## InGaP2(112) [zincblende (110)] covered by cubic GaN(110)
r2SCAN+rVV10 results
work of separation per unit area: 1.49 J m-2
shortest interatomic distance across the interface: 1.78 angstrom
interfacial dipole energy: -0.395 eV

## Fm-3m SrCl2(110) on Pm-3m BaSnO3(100), fit 3
r2SCAN+rVV10 with HSE06 band edges results
E_v(SrCl2) - E_v(BaSnO3): -0.000773 eV
E_c(SrCl2) - E_c(BaSnO3): 4.06 eV

## P63/mmc C(0001) on P21/m HfS3(001)
r2SCAN+rVV10 with HSE06 band edges results
remark: this method failed a lab check: a barrier's change between two metals on one substrate
Schottky barrier height for electrons: 0.196 eV
Schottky barrier height for holes: 1.74 eV

## CuAl(10-1) deposited on KMgF3(100), fit 2
r2SCAN+rVV10 with HSE06 band edges results
remark: this method failed a lab check: a barrier's change between two metals on one substrate
Schottky barrier height for electrons: 2.73 eV
Schottky barrier height for holes: 7.07 eV